[PBE+D3(BJ)] Bi2PCl2I (Pmn21): bulk modulus = 20 GPa
[PBEsol] ferroelectric LiTaO3 (R3c): bulk modulus = 134 GPa; vs experimental value: bulk modulus = 124.6 GPa (single crystal, 298 K, constant E, Reuss value from measured single-crystal elastic constants)
[PBE] monoclinic Sc2GaAl3N6 (C2/m): bulk modulus = 220 GPa
[PBE+D4] tetragonal CsRbBrI (I4/mmm): bulk modulus = 14 GPa
[PET-OMat-S (machine-learned potential)] tetragonal Mn2Co3Ni3 (P-4m2): bulk modulus = 131 GPa
[PBE+D3(BJ)] monoclinic WMoTe4 (Cm): bulk modulus = 48 GPa
[LDA] Ca2TiRuO6 (P4/mmm): bulk modulus = 215 GPa
[GFN1-xTB (tight binding)] In2AsP (P3m1): bulk modulus = 61 GPa